DFT results

| crystal | symmetry | system | theory | result |
|---|---|---|---|---|
| PdAu₃Ag | No. 156 | - | optB88-vdW | density of states within about 0.2 eV of the Fermi level 0.326 states/eV per atom |
| rock-salt InAs | Fm-3m | - | WC | density of states within about 0.2 eV of the Fermi level 0.560 states/eV per atom; mean Fermi velocity 8.684 10⁵ m/s; energy relative to the wurtzite structure 119.3 meV/atom |
| Ca₇La | No. 187 | ε_biax = -3% in the (0001) plane | WC | density of states within about 0.2 eV of the Fermi level 1.508 states/eV per atom; energy relative to the unstrained cell 12.95 meV/atom; mean in-plane stress, positive in tension -1.888 GPa |
| In₂TeS | No. 166 | - | GGA-PBEsol | density of states within about 0.2 eV of the Fermi level 0.481 states/eV per atom; mean Fermi velocity 7.439 10⁵ m/s |